Calculated properties

formula & space group & lab value & theory & result \\
\hline
wurtzite aluminum arsenide & - & AlAs (F-43m): smallest direct gap 3.02 eV (298 K, at zone centre) & DFT-LDA & theoretical lowest direct band-gap energy E$_{dir}$ 1.666 eV \\
O$_{2}$SnZn & Pm, no. 6 & - & DFT (PBE) & hole conductivity effective mass (directional harmonic mean) 2.125 m_e \\